DFT results

crystal	symmetry	theory	remark	highest zone-center phonon [cm-1]
ordered Ga0.25Al0.75Sb	#115	DFT-PBEsol	without LO-TO splitting	334
ordered Cd0.6Hg0.4Se	#119	DFT-r2SCAN	without LO-TO splitting	190
Al2VZr	#123	DFT-PBEsol	without LO-TO splitting	331
IrTeI	P3m1	r²SCAN+D3(BJ)	without LO-TO splitting	203